{"compound": "isolated Al adatom at the B-type step (triangular microfacet) on Cu(111)", "method": "transition-state theory on r2SCAN+rVV10", "remark": "this method missed its lab check on barriers; the adatom is metastable, as it's lower once it enters or rearranges the surface", "downhill hop rate across the step edge, per path, 25 °C [s⁻¹]": 7200, "downhill hop rate across the step edge, per path, 100 °C [s⁻¹]": 400000, "downhill hop rate across the step edge, per path, 250 °C [s⁻¹]": 3.9e+07, "downhill hop rate across the step edge, per path, 400 °C [s⁻¹]": 5e+08}
{"compound": "Ir/Ir(111), single adatom at a B-type step with alternating Ir and Ti edge atoms", "method": "transition-state theory on r2SCAN+rVV10", "remark": "this method missed its lab check on barriers; the adatom is metastable, as it's lower once it enters or rearranges the surface; the added element's arrangement is assumed", "downhill hop rate across the step edge, per path, 25 °C [s⁻¹]": 34, "downhill hop rate across the step edge, per path, 100 °C [s⁻¹]": 4900, "downhill hop rate across the step edge, per path, 250 °C [s⁻¹]": 1.5e+06, "downhill hop rate across the step edge, per path, 400 °C [s⁻¹]": 3.4e+07}